Crystal	Space group	Case	Functional	Remark	Result
NiMn5N5	P4/mmm	-	r²SCAN	-	E_form -0.53 eV per atom
Mo8C15O8N3Cl16	C2	-	r2SCAN+rVV10	-	ρ 3.52 g/cm3; energy relative to competing phases 81 meV atom⁻¹; cohesive energy (E_coh) 5.35 eV per atom; total density of states (TDOS) at E_F 0.29 per eV per atom
DyInI3Br	P21/c	-	r2SCAN+rVV10	-	ρ 4.79 g/cm3; energy relative to competing phases 47 meV atom⁻¹
Sn2Ge3PI	Fdd2	-	HSE	-	computed minimum direct band gap 0.40 eV
Zr6Ta2O17	Ima2	(811) surface	r²SCAN	-	E_surf 1.34 J/m2
2H-CuScO2	P63/mmc	(10-10) surface	r²SCAN	-	E_surf 0.91 J/m2
Hf8S	P-62m	-	GGA-PBEsol	-	ρ 13.28 g/cm3; energy relative to competing phases 96 meV atom⁻¹; total density of states (TDOS) at E_F 0.80 per eV per atom
LuAgMgTe3	R3m	temperature: 600, bands: hse06, carriers: electrons, doping: 19	strained cells' levels (r2SCAN, without spin-orbit coupling)	-	electron deformation potential 0.8 eV
NbWC2	P-6m2	-	r²SCAN	-	bulk modulus B_0 331 GPa
NaAuGa2S4	Cm	-	r2SCANh	without LO-TO splitting	highest phonon wavenumber at q = 0 (without LO–TO splitting) 411 cm⁻¹
Pb4La4Ti7O24	P-3	-	r2SCANh	-	volume 12.2 Å³ per atom
(010)-oriented Cs4BiSb3 surface	P2_1	-	r²SCAN	-	E_surf 0.14 J/m2
(11-20)-oriented FeZn3 surface	P6_3/mmc	-	r²SCAN	-	E_surf 1.30 J/m2
Li2Rh	P6_3/mmc	-	r²SCAN	the magnetic order is undecided	magnetization M 0.00 μB per atom
CdInPS	P3m1	temperature: 300	Boltzmann equation in PET-MAD, on a structure that the potential relaxed and DFT didn't	-	direction-averaged lattice thermal conductivity at 300 K from the phonon BTE with a machine-learning interatomic potential 18.70 W/(m·K); largest eigenvalue of the κ_l tensor at 300 K (MLIP + BTE) 18.96 W/(m·K); smallest principal value of the MLIP-based BTE lattice thermal conductivity tensor at 300 K 18.19 W/(m·K); κ_L anisotropy (max/min) at 300 K from the phonon BTE with an ML potential 1.04; Tr(κ_L)/3 of the isotope-pure crystal at 300 K from the phonon Boltzmann equation with an ML interatomic potential 19.29 W/(m·K); mean frequency-normalised phonon linewidth at 300 K from MLIP-based Boltzmann transport 0.67 %
MgZn2P2	P-3m1	-	HSE	-	assured valence-band Fermi surface complexity factor N_v*K* from HSE06 1.7; assured DOS mass m_d* for holes from HSE06 1.15 mₑ; HSE06 Fermi surface complexity factor for electrons 6.6; smallest principal electron effective mass (HSE06) 0.22 mₑ; m_e* (HSE06, heaviest direction) 0.23 mₑ; smallest HSE06 direct gap between the first and second conduction bands near the band edge 1.01 eV
CeCmO4	P4/mmm	-	r²SCAN	-	elastic shear modulus 68 GPa; Young modulus 181 GPa
Cu2Ag6Zn3Si2	P4/mmm	-	r²SCAN	-	E_form 0.04 eV per atom
AcMg2Cd4	I4/mmm	-	r²SCAN	-	volume 24.4 Å³ per atom
Ca2Mg(CO3)3	P-3c1	-	r²SCAN	-	bulk modulus B_0 93 GPa
Ba3NiO4	Pmmm	-	r2SCAN+U, harmonic	-	r2SCAN+U frequency of the lowest zone-center optical mode (imaginary reported as negative) 70 cm⁻¹; r2SCAN+U maximum zone-center phonon frequency without the nonanalytic correction 504 cm⁻¹; wavenumber of the softest cell-doubling mode from r²SCAN+U (negative when imaginary) 39 cm⁻¹; r2SCAN+U most negative phonon frequency (0 if no imaginary modes) 0 cm⁻¹; maximum phonon frequency (r2SCAN+U) 580 cm⁻¹; ⟨ω_ph⟩ (r2SCAN+U) 226 cm⁻¹
BaIr4Be4	P4_2/n	-	r²SCAN	-	E_form -0.37 eV per atom
InSn2Sb	R3m	-	r2SCAN, with independent particles	-	k (film, λ = 365 nm) 2.91; 365 nm refractive index (RI) of the film 3.36
SnGeO4	Cmmm	-	r²SCAN	-	ρ 6.60 g/cm3; cohesive energy (E_coh) 4.84 eV per atom
2H delafossite YCuO2	-	temperature: 300	r2SCAN+U	-	κ_ph ∥ c (300 K, BTE, r2SCAN with Hubbard U) 29.65 W/(m·K)
LaSc3Te6	Cmc2_1	-	r²SCAN	-	position of the strongest infrared absorption line 168 cm⁻¹; band strength A of the most intense infrared absorption 1675 km/mol per formula unit; summed intensity of all IR-active modes per unit volume 12.92 km/mol per Å³; relative contribution of the strongest band to the total infrared intensity 38 %; maximum zone-center phonon frequency without the nonanalytic correction 264 cm⁻¹
Zr5ReOs4	C2/m	-	phonons alone in r2SCAN, at 300 K	-	mean free path of conduction electrons at 300 K with the r2SCAN meta-GGA 56.1 nm
NaBi3O6	R3	-	r2SCANh	-	computed minimum direct band gap 2.21 eV; ρ 8.26 g/cm3; energy relative to competing phases 62 meV atom⁻¹
(SF3)(BF4)	P-3	-	BSE on r2SCAN	-	linear dichroism at the S 1s absorption edge 2.18 Mb; Bethe-Salpeter exciton binding energy E_b of the first S 1s absorption peak 7.8 eV
CuO	Pbam	temperature: 300	Boltzmann equation in r2SCAN+U	-	mean relative phonon linewidth at 300 K (r2SCAN+U) 0.9 %; relative contribution of phonon coherences to the lattice thermal conductivity at 300 K (BTE, r2SCAN+U) 1.86 %
Cu2Pd2O3	I4_1/amd	-	r2SCAN+U	-	magnetization M 0.00 μB per atom
BeMnO2	I-42d	temperature: 300	Boltzmann equation in r2SCAN+U	without scattering by spins	average lattice thermal conductivity at 300 K from the Boltzmann transport equation with r2SCAN+U 22.90 W/(m·K); smallest principal value of the r2SCAN+U lattice thermal conductivity tensor at 300 K 19.7 W/(m·K); κ_L,max/κ_L,min at 300 K from the r²SCAN+U phonon BTE 1.24